{"formula": "α-cristobalite SiO2(101) with 4.9 single silanols per nm²", "case": "reaction O-WF5* + tBuOH → O-WF4(OtBu)* + HF (co-reactant's ligand exchange; following O-H* + WF6 → O-WF5* + HF; the grafted W is bonded to one O of the surface), 1.63 nm² cell", "xc": "HSE06-D3(BJ)//r²SCAN+rVV10", "remark": "r2SCAN+rVV10 missed its lab check on barriers; a higher saddle may lie on the way", "activation barrier (from the adsorbed state) [eV]": 1.26, "transition-state energy (relative to the separated reactants) [eV]": 0.26, "reverse barrier (from the adsorbed products) [eV]": 0.88}
{"formula": "4H-SiC(0001), with one H on each top Si atom", "case": "etch step (*C)3Si• + CF4(g) → (*C)3SiF + CF3(g) (the dangling bond taking F from CF4), 0.98 nm² cell", "xc": "HSE06-D3(BJ)//r²SCAN+rVV10 with a ωB97M-V cluster correction", "remark": "r2SCAN+rVV10 missed its lab check on barriers; on the hexagonally stacked one of this polytype's two terraces; semilocal DFT tends to lower or remove radicals' barriers", "activation barrier (from the adsorbed state) [eV]": 1.33, "transition-state energy (relative to the separated reactants) [eV]": 1.21, "reverse barrier (from the adsorbed products) [eV]": 2.53}